Calculated properties

Task: estimate the HSE06+D3(BJ) result for interstitial H near the interface of amorphous Al2O3 on SnO(001) (d = 5.3 Å from interface 2 into SnO, 1 O bond(s) for q = +1, 2 Sn bond(s) for q = -1) (remark: one site in one model; this method missed its lab check).
Answer: effective correlation energy U (charge 0) -0.61 eV

Q: What does HSE06 on r²SCAN geometries give for a Zn atom (neighbours O at 1.90, 1.93 and 2.11 Å; H at 1.55 Å; nearest metal Zn at 2.55 Å; 1.55 Å from the defect) at an O vacancy with one H 3.5 Å away (charge -1; as H on metal; the missing O was bonded to 1 In and 3 Zn; the metals nearest to the vacant site are Zn at 1.5 Å, Zn at 2.0 Å, Zn at 2.1 Å, In at 2.1 Å and In at 3.5 Å) in a-InZnO (In:Zn = 1:3) (remark: such values missed their lab check; a learned potential made the glass; it may ionize in a larger cell; metals trap two of the electrons, and in HSE06 such forms are almost never as stable as charge +1; the sign means little, as η is near 1)?
A: The quadrupole coupling C_Q of ⁶⁷Zn is -29.5 MHz and the field-gradient asymmetry η is 0.85.

Q: What does r2SCAN give for Be on Ga's site next to a vacancy of Sb in zinc-blende GaSb (F-43m) (charge 0, Cs symmetry, local vibrational mode: the highest of 3)?
A: The harmonic wavenumber is 513 cm-1 and the harmonic wavenumber (64-site cell, one k-point) is 516 cm-1.

Task: estimate the r²SCAN+rVV10 result for the etch step (*Ge)(*Si)Ge(OH)2 + H2O(g) → (*Si)Ge(OH)3 + *GeH (H2O breaking the Ge-Ge back bond; once the site has reacted with 1 H2O) on H-terminated Si₀.₅Ge₀.₅(100)-(2×1) with one H per dimer atom (the Ge whose 2.44 Å bond is severed, initially bonded to O (1.79, 1.80 Å), Si (2.40 Å) and Ge (2.44 Å), simulation cell of 1.22 nm²) (remark: this method missed its lab check on barriers; one random arrangement of the alloy).
Answer: activation barrier (from the adsorbed state) 1.65 eV, transition-state energy (relative to the separated reactants) 1.13 eV and reverse barrier 0.90 eV

Q: What does LAK with a full core hole on r²SCAN geometries give for an O atom (neighbours Ga at 1.89 Å (which has 5 O), Zn at 2.04 Å (4 O), In at 2.19 Å (6 O), In at 2.32 Å (7 O)) in In-Ga-Zn oxide (amorphous, 1:2:1 metal atomic ratio) (melt-quench model no. 7, without defects, 1 eV smearing, energy calibration from the experimental ZnO peak position) (remark: not checked against measurements; a learned potential made the glass)?
A: The peak cross-section of the O K-edge absorption (1st of 4 peaks) is 1.09 Mb, the peak cross-section of the O K-edge absorption (2nd of 4 peaks) is 0.78 Mb, the peak cross-section of the O K-edge absorption (3rd of 4 peaks) is 0.47 Mb and the peak cross-section of the O K-edge absorption (4th of 4 peaks) is 0.39 Mb.

Task: estimate the HSE06 ΔSCF on r²SCAN+rVV10 geometries result for an O atom (bonded to 2 O) of intact adsorbed O3 on clean In₀.₅Ga₀.₅As(110) surface (surface concentration Γ = 0.69 nm⁻²) (remark: its lab check passed, but had no case like this; the alloy is an ordered stand-in; at best metastable, as a reacted form is lower; less sure, as electrons probably drifted into a level that the hole pulls down).
Answer: core-level O 1s binding energy (from the vacuum level of the adsorbate-free surface, calibrated to one measured line) 538.17 eV

Task: estimate the PW6B95-D3(BJ)//ωB97X-D3(BJ) result for the gas-phase protolysis WH2Cp2 + H2O2 → WH(OOH)Cp2 + H2 (remark: the same calculation in ωB97M-V missed its lab check on activation energies).
Answer: activation enthalpy at 298 K (from separated reactants, singlet path) 191.6 kJ/mol

Task: estimate the PBEsol ΔSCF on HSE06 geometries result for a Zn atom (bonded to 3 O at 1.92 to 2.04 Å and 1 S at 2.26 Å; bonded to the added S; 1.6 Å into the amorphous InGaZn4O7 from the interface) at an O vacancy with added S (charge 0; 0.1 Å into the amorphous Al2O3 from the interface) in a stack of a-Al₂O₃-coated a-InGaZn₄O₇ (remark: atoms' shifts narrowly missed their lab check; one small model of the interface; includes a wider rearrangement of the stack).
Answer: core-level Zn 2p binding-energy shift (relative to the same atom without the defect) 0.03 eV, initial-state part of the Zn 2p shift (relative to the same atom without the defect) 0.32 eV and final-state (screening) part of the Zn 2p shift (relative to the same atom without the defect) -0.29 eV

Q: What does PBEsol give for diffusion of F interstitials along the Σ3 (112) symmetric tilt boundary with [11̄0] tilt axis in CsCl-type RuAl (remark: not checked against measurements)?
A: The segregation energy from the same defect in bulk RuAl (negative if bound) is -1.29 eV.

Q: What does r²SCAN+rVV10 give for the removal of one surface atom as SiCl(g) on 4H-SiC(0001̄) with one H on each top C atom, after adsorbing 1.0 HCl per nm² (periodic surface cell, 0.98 nm² in area) (remark: not checked against measurements; a rebuilt layer, which a real surface needn't reach; an upper bound; on the hexagonally stacked one of this polytype's two terraces)?
A: The removal energy (at the easiest site found, with any ligands taken from the surface) is 8.90 eV.

Task: estimate the G0W0@ωB97X-D3(BJ)//ωB97X-D3(BJ) result for gaseous Mg(NH2)(OtBu) (name: amido(tert-butoxo)magnesium) (remark: not checked against measurements).
Answer: binding energy of occupied level 14 (counted from the highest, with levels of like energy grouped) 25.1 eV and binding energy of occupied level 15 (counted from the highest, with levels of like energy grouped) 29.4 eV

Q: What does PBEsol give for the band of the Mo-O stretch of O bonded to C and three Mo (mixed with the skeletal bend at Mo bonded to 10 Mo and O; the lower in wavenumber of 2 such; one mode per cell) at the reacting site before the step OMe* + H* → MeOH (earlier: MeOH dissociates at a bond to H) on bare Mo(110) (1.1 nm² cell) (remark: such values missed their lab check in r2SCAN+rVV10)?
A: The harmonic wavenumber is 320 cm-1.

Task: estimate the PBE0-D3(BJ) on r²SCAN+rVV10 geometries result for the reaction B-N + CH3OH → B-OCH3 + H-N of one molecule with one B-N bond in amorphous SiBCN with 8 at.% H (Si₂₈B₂₄N₅₄C₈H₁₀ model) (one B–N bond (1.46 Å) chosen for a low-lying TS, with 2 N and 1 C around the attacked B, and 1 B and 2 Si around the leaving N, whose other bonds lie at 109° and 114° to it) (remark: the same calculation in r2SCAN+rVV10 missed its lab check on reaction energies; the glass is a bond-switching model; this glass's gap and easiest reactions may be those of defects; the attacked bond doesn't fully break).
Answer: reaction energy (from the free gas and the empty glass, negative if favourable) -0.96 eV

Task: estimate the r²SCAN with semicore states result for an O atom (bonded to 4 In at 2.09 to 2.51 Å) in amorphous In-Zn oxide (In:Zn = 5:1) (defect-free, quenched sample 6) (remark: such values missed their lab check; a learned potential made the glass).
Answer: quadrupole coupling C_Q of ¹⁷O -3.13 MHz

Task: estimate the harmonic transition-state theory on r²SCAN+rVV10//rev-vdW-DF2 result for the reaction CH3N(CH2)CHCH* → CH3N(CH)CHCH* + H* on Co/Si-terminated CoSi2(110) (remark: the same calculation in rev-vdW-DF2 missed its lab check on barriers).
Answer: log10 of the forward rate constant in s⁻¹ (200 °C) 9.2, log10 of the forward rate constant in s⁻¹ (300 °C) 10.1, log10 of the forward rate constant in s⁻¹ (400 °C) 10.7 and log10 of the backward rate constant in s⁻¹ (300 °C, per site at unit coverages) 8.1

Task: estimate the r²SCAN ΔSCF on r²SCAN+rVV10 geometries result for a surface Zn atom (bonded to 3 O; 1.3 Å below the adsorbate-free surface's top heavy atom) beside reacted AlEt3 (split into C4H10Al (on O) and C2H5 (on Zn)) on ZnO(0001) (wurtzite, hydroxylated, 5.6 bridging OH/nm²) (surface concentration Γ = 0.92 nm⁻²) (remark: its lab check passed, but had no case like this; the slab has an unscreened polarization field; other products may be lower).
Answer: final-state (screening) part of the Zn 2p3/2 shift (relative to the substrate's own line) -0.01 eV

Task: estimate the HSE06 result for the point defect Ni_Y in cubic Y₂O₃ (charge -2, spin 1/2, on the Y site with 6 O at a mean 2.28 Å, about C1 symmetry, nucleus: Y with 6 O at 2.21 to 2.35 Å, 3.21 Å from the atom with the most spin).
Answer: net spin on the atom (in its Voronoi cell) -0.013 electrons, net s spin on the atom (in its PAW sphere) -0.001 electrons, net p spin on the atom (in its PAW sphere) -0.003 electrons, net d spin on the atom (in its PAW sphere) -0.007 electrons and net f spin on the atom (in its PAW sphere) -0.001 electrons

Q: What does HSE06 on r²SCAN geometries give for an O atom (bonded to 4 In; 3.44 Å from the defect) at an O vacancy (charge +2; the missing O was bonded to 2 In and 1 Ga; nearest metals In at 2.2 Å, In at 2.3 Å, Ga at 2.8 Å, Ga at 3.3 Å and Ga at 3.5 Å) in a-InGaO (In:Ga = 1:2) (remark: such values missed their lab check; a learned potential made the glass; includes a lasting rearrangement of the glass)?
A: The quadrupole coupling C_Q of ¹⁷O is 5.06 MHz.

Q: What does RPBE on rescaled r²SCAN geometries give for one I atom captured by the Ir monovacancy in IrO₂ (iridium oxide) (P4₂/mnm) (remark: not checked against measurements; the small cell strains the interstitial, raising its energy)?
A: The log10 of the vacancies per host atom needed to trap half of the I (100 °C) is -94.5, the log10 of the vacancies per host atom needed to trap half of the I (400 °C) is -52.4 and the log10 of the vacancies per host atom needed to trap half of the I (800 °C) is -32.9.

Q: What does PBEsol on HSE06 geometries give for the point defect Sc_Mg in rock salt MgO (charge 0, spin 1/2, about D4h symmetry, nucleus: Mg with 6 O at 2.10 to 2.11 Å, 2.98 Å from the atom with the most spin, mean of 4 alike) (remark: not a gapped ground state in this method)?
A: The quadrupole coupling eQVzz/h of ²⁵Mg is 1.16 MHz and the net spin on the atom (in its Voronoi cell) is 0.010 electrons.

Task: estimate the HSE06 result for a substitutional Tc impurity at the Ga site in α-gallium mononitride (charge +1, spin 1/2, about Cs symmetry, nucleus: Ga with 4 N at 1.93 to 1.97 Å, 3.26 Å from the atom with the most spin, mean of 2 alike).
Answer: quadrupole coupling eQVzz/h of ⁶⁹Ga 11.8 MHz, field-gradient asymmetry η 0.24, net spin on the atom (in its Voronoi cell) 0.002 electrons and net p spin on the atom (in its PAW sphere) 0.002 electrons

Task: estimate the optB88-vdW//rev-vdW-DF2 result for Pt–CH₂CHCH bond cleavage in adsorbed Pt(CH₂CHCH), giving Pt* + CH₂CHCH*, on Pt(111) (remark: this method puts whole depositions too far uphill).
Answer: reaction energy (each species adsorbed separately) 0.27 eV

Task: estimate the r²SCAN+rVV10 result for a parallel-plate capacitor of wurtzite-type Al₀.₈₆Sc₀.₁₄N(0001) with both Ir(111) plates grounded (single-domain ordered-alloy slab with 8 cation planes, minority cations forming zigzag chains, fcc iridium strained to fit the slab, atomically abrupt interfaces) (remark: not checked against measurements).
Answer: out-of-plane zero-field polarization of the structure in the film's middle (counted from the layered hexagonal structure) 124.4 μC/cm², electric displacement field in the film's middle 125.2 μC/cm², out-of-plane strain in the film's middle (relative to the bulk at the same in-plane lattice) 0.0 % and mean out-of-plane polar cation-anion offset in the bulk 0.56 Å

Q: What does ωB97M-V//r²SCAN+rVV10 give for the reaction O-H* + O-SiH2Cl* → (O)2SiH2* + HCl (later ligand exchange; following O-H* + SiH2Cl2 → O-SiH2Cl* + HCl; the grafted Si is bonded to one O of the surface) on OH-terminated α-Al₂O₃(0001) with a bridging-OH coverage of 15.3 per nm² (slab model with a 1.37 nm² lateral cell) (remark: r2SCAN+rVV10 missed its lab check on barriers)?
A: The activation barrier (largest rise from a minimum to a saddle) is 0.57 eV.